Task: estimate the r²SCAN result for an O atom (bonded to 2 Ga and 1 Zn; 3.00 Å from the defect) at interstitial H (charge +1; as a hydroxyl; nearest metals Ga at 2.4 Å, In at 2.6 Å, Zn at 2.8 Å, Ga at 3.2 Å and Zn at 3.3 Å) in amorphous InGaZnO4 with a low mass density of 4.75 g cm⁻³ (remark: such values missed their lab check; a learned potential made the glass; the sign means little, as η is near 1).
Answer: ¹⁷O quadrupole coupling C_Q (eQV_zz/h) 4.99 MHz and asymmetry parameter η of the electric field gradient tensor 0.97